DFT results

Task: estimate the GGA-PBEsol result for CoF3 [R-3c].
Answer: calculated bandgap 0.00 eV

Q: What does PBEsol+D3(BJ) give for monoclinic antimony triselenide [C2/m] (at 2 GPa)?
A: The calculated bandgap is 0.00 eV.
In the lab, Sb2Se3 (phase not stated) at ambient pressure shows a band gap of 1.2 eV (direct, approximate value).